Calculated properties

compound, symmetry, case, functional, remark, result
orthorhombic potassium iodide KI, Immm, "Te dopant on an I site, 6.25% Te doping, -2.25% biaxial strain in the (110) plane", RPBE+D3, -, net magnetic moment of the simulation cell (spin only) 1 μB; max. atomic spin moment ms 0.343 μB
TiTaSi4, P21/m, "(010) surface, 5.4 Å film", rSCAN, doubtful: it includes the strain energy of another functional's geometry, surface energy γ 1.60 J m-2
tetragonal GeHfO8SiZr, I-4, -, PBEsol, -, Debye characteristic temperature from elastic data 584.0 K
trigonal CGe3, P3m1, "neutral Ge vacancy defect (site 5 of 6), 32-site supercell, μ_C at the C-rich limit", PET-MAD-S 1.6 (machine-learned potential), -, ΔEf 1.68 eV